crystal & space group & case & functional & remark & surface energy γ [J/m²] \\
\hline
ilmenite zinc tin trioxide & - & (0001) surface plane, t$_{film}$ = 14.0 Å & rigid-ion Morse (force field) & - & 0.87 \\
MgAgCu$_2$ & I-4m2 & (100) surface plane, t$_{film}$ = 3.8 Å & GGA-PBEsol & - & 1.20 \\
GaAlBAs$_3$ & Imm2 & (100) surface plane, t$_{film}$ = 9.4 Å & r²SCAN & - & 0.76 \\
Ag$_2$H$_2$F$_5$ & Immm & (100) surface plane, t$_{film}$ = 7.1 Å & LDA & doubtful: it includes the strain energy of another functional's geometry & 0.45 \\
LaTa$_2$Fe$_3$ & P4/mmm & (110) surface plane, t$_{film}$ = 8.6 Å & HSE & doubtful: it includes the strain energy of another functional's geometry & 0.22 \\
Mg5Rh6Si & Cmmm & (010) surface, 6.4 Å film & SevenNet-0 (machine-learned potential) & - & 1.66 \\
Ni$_5$Ge & Cmmm & (010) surface plane, t$_{film}$ = 20.7 Å & PET-OMat-S (machine-learned potential) & - & 2.41 \\
Ta$_3$NbV & C2/m & (010) surface plane, t$_{film}$ = 6.8 Å & SevenNet-0 (machine-learned potential) & - & 2.45 \\
Ca$_4$Pt$_2$Pd & R-3m & (0001) surface plane, t$_{film}$ = 7.9 Å & HSE & doubtful: it includes the strain energy of another functional's geometry & 0.53 \\
Ba2AgSi & R3m & (11-20) surface, 4.6 Å film & r2SCAN+SOC & doubtful: it includes the strain energy of another functional's geometry & 0.54 \\
SrCu$_2$SiS$_4$ & I-42m & (100) surface plane, t$_{film}$ = 12.3 Å & SG4 & doubtful: it includes the strain energy of another functional's geometry & 0.41 \\
YBO$_2$Se & Cmc2$_1$ & (100) surface plane, t$_{film}$ = 5.6 Å & vdW-DF & doubtful: it includes the strain energy of another functional's geometry & 0.44 \\
Al5P3Sb2 & Imm2 & (100) surface, 8.1 Å film & HSE & - & 0.74 \\
TiPtAu & I4mm & (110) surface, 4.7 Å film & r2SCAN+SOC & doubtful: it includes the strain energy of another functional's geometry & 1.51 \\
Cs$_2$KI$_3$ & P-3m1 & (10-10) surface plane, t$_{film}$ = 13.6 Å & r2SCAN+D3(BJ)+SOC & - & 0.27 \\
BaSr$_2$Pd & Cmcm & (001) surface plane, t$_{film}$ = 20.7 Å & WC & doubtful: it includes the strain energy of another functional's geometry & 0.38 \\
ordered Ba$_{1.5}$Sr$_{1.5}$Mg & Immm & (100) surface plane, t$_{film}$ = 8.9 Å & r2SCAN+SOC & doubtful: it includes the strain energy of another functional's geometry & 0.38 \\
TaNb$_2$W$_3$ & P4/mmm & (101) surface plane, t$_{film}$ = 12.2 Å & HSE03 & doubtful: it includes the strain energy of another functional's geometry & 3.45 \\
La$_3$FeC$_3$ & Cmcm & (001) surface plane, t$_{film}$ = 13.6 Å & HSE12s & doubtful: it includes the strain energy of another functional's geometry & 0.93 \\
Sc$_4$InSnC$_2$ & P-6m2 & (11-20) surface plane, t$_{film}$ = 8.3 Å & vdW-DF3-opt2 & doubtful: it includes the strain energy of another functional's geometry & 1.65 \\
CuGePS & R3m & (11-20) surface plane, t$_{film}$ = 5.6 Å & r2SCAN+rVV10+SOC & doubtful: it includes the strain energy of another functional's geometry & 0.88 \\
CdHg$_4$S$_2$Se$_3$ & Imm2 & (100) surface plane, t$_{film}$ = 4.3 Å & HISS & doubtful: it includes the strain energy of another functional's geometry & 0.18 \\
Mn3Fe2Co2 & R3m & (11-20) surface, 3.6 Å film & r²SCAN & doubtful: it includes the strain energy of another functional's geometry & 1.30 \\
YSc2Ir3 & P4/mmm & (110) surface, 9.1 Å film & r²SCAN & - & 1.79 \\